First-principles data

Q: What does transition-state theory on HSE06-D3(BJ)//r2SCAN+rVV10 give for the etch step (*O)3Si(OH) + COF2(g) → (*O)3SiF + COF(OH)(g) (COF2 replacing OH) on hydroxylated (101) surface of α-cristobalite SiO2 with 4.9 single silanol groups nm⁻² (1.63 nm² cell) (remark: r2SCAN+rVV10 missed its lab check on barriers)?
A: The log10 of the rate per empty site in s⁻¹ for gas-phase reactant at 1 Torr crossing the barrier at 25 °C is -15.5, the log10 of the rate per empty site in s⁻¹ for gas-phase reactant at 1 Torr crossing the barrier at 250 °C is -8.9, the log10 of the rate per empty site in s⁻¹ for gas-phase reactant at 1 Torr crossing the barrier at 600 °C is -5.2, the common logarithm of the elementary-step rate constant in s⁻¹ at 25 °C, referenced to the adsorbed state is -10.2, the common logarithm of the elementary-step rate constant in s⁻¹ at 250 °C, referenced to the adsorbed state is -1.2 and the common logarithm of the elementary-step rate constant in s⁻¹ at 600 °C, referenced to the adsorbed state is 3.5.

Q: What does transition-state theory on r2SCAN+rVV10 give for the reaction Si-O + NH3 → Si-NH2 + H-O of one molecule with one Si-O bond in porous methylated silica glass (SiCOH) containing two CH3 groups per three Si (modeled by Si27C18O45H54) (at one 1.64 Å bond picked for a low transition state, with the attacked Si bonded to 3 O and 1 C, and the leaving O to 2 Si at an angle of 131° to the bond) (remark: not checked against measurements; the glass is a bond-switching model; no tunnelling or back reaction)?
A: The decadic logarithm of the kinetic prefactor in s⁻¹ with the zero-point vibrational term at 25 °C is 11.0, the log10 of the reaction rate constant k in s⁻¹ at 400 °C, starting from the molecular precursor state beside the bond is 1.1, the base-10 logarithm of the per-bond reaction rate in s⁻¹ under equilibrium with the gas phase (p = 1 bar, T = 400 °C) is -3.0, the decadic logarithm of the kinetic prefactor in s⁻¹ with the zero-point vibrational term at 400 °C is 11.0, the log10 of the reaction rate constant k in s⁻¹ at 900 °C, starting from the molecular precursor state beside the bond is 5.2 and the base-10 logarithm of the per-bond reaction rate in s⁻¹ under equilibrium with the gas phase (p = 1 bar, T = 900 °C) is 0.5.